Nb4SnC2P [P-6m2], (10-10) surface, terminated by Sn (out of Nb2Sn), with 2 Nb (out of Nb2P) and 2 C beneath
functional: r2SCAN
work function: 3.75 eV

ScTiCu4Ga2 [P4/mmm], (100) surface, TiCu2Ga-terminated, with ScCu2Ga beneath
functional: r2SCAN
work function: 4.61 eV

Ta2P [Pnnm], (010) surface, Ta-terminated, with TaP beneath
functional: r2SCAN
work function: 4.55 eV

rutile CrO2 [P4_2/mnm], (110) surface, O-terminated, with Cr2O2 beneath
functional: r2SCAN
work function: 6.18 eV

Pd5Te [C2/m], (20-1) surface, Pd-terminated, with Pd and Pd beneath
functional: r2SCAN
work function: 4.87 eV

CaPtIn [Pnma], (001) surface, ending in Ca over Pt
functional: r2SCAN
work function: 3.04 eV

ErTiGe [P4/nmm], (101) surface, terminated by a half-occupied layer of Ge, with Ti beneath
functional: r2SCAN
work function: 4.53 eV

LuZn2 [Imma], (101) surface, ending in 2 Zn over Lu
functional: r2SCAN
work function: 4.61 eV

Ba4Nb14O23 [Cmmm], (100) surface, ending in Ba2Nb3O8 over Nb8O7
functional: r2SCAN
work function: 2.09 eV

Ca2PdZn2 [Immm], (011) surface, Ca-terminated, with Zn beneath
functional: r2SCAN
work function: 2.73 eV

V2GaC MAX phase, (10-11) surface, terminated by a half-occupied layer of C, with Ga beneath
functional: r2SCAN
work function: 4.52 eV

Sc2NiIrAl4 [Amm2], (100) surface, terminated by a half-occupied layer of Al, with ScNi beneath
functional: r2SCAN
work function: 4.02 eV

Co21Ge2B6 [Fm-3m], (111) surface, terminated by 3 Co, with 3 Co and 3 B beneath
functional: r2SCAN
work function: 4.40 eV

Cr3C2 [Cmcm], (100) surface, ending in Cr3C2 over Cr3C2
functional: r2SCAN
work function: 4.35 eV

TaRu3 [P-6m2], (10-11) surface, Ta-terminated, with Ru beneath
functional: r2SCAN
work function: 4.61 eV

CaLaIr2Ga [Imm2], (101) surface, terminated by a half-occupied layer of Ga, with La beneath
functional: r2SCAN
work function: 2.69 eV

BaRh2B2 [I4/mmm], (101) surface, ending in B over Rh
functional: r2SCAN
work function: 3.86 eV

NdIrSi [P2_13], (100) surface, Ir-terminated, with Nd beneath
functional: r2SCAN
work function: 3.59 eV

CaLa2Ag3 [P4/mmm], (103) surface, CaLa2Ag3-terminated, with CaLa2Ag3 beneath
functional: r2SCAN
work function: 2.89 eV

DyCrO4 [I41/amd], (101) surface, ending in Dy over O
functional: r2SCAN
work function: 3.35 eV

MnCoP [Pnma], (210) surface, P-terminated, with Mn beneath
functional: r2SCAN
work function: 4.52 eV

LaPdIn2 [Cmcm], (001) surface, terminated by a half-occupied layer of In, with LaPd beneath
functional: r2SCAN
work function: 3.73 eV

MgHfPt6 [P4/mmm], (100) surface, MgHfPt2-terminated, with 4 Pt beneath
functional: r2SCAN
work function: 4.60 eV

Ca3Zn2Sn4 [C2/m], (010) surface, ending in Ca3Zn2Sn4 over Ca3Zn2Sn4
functional: r2SCAN
work function: 3.76 eV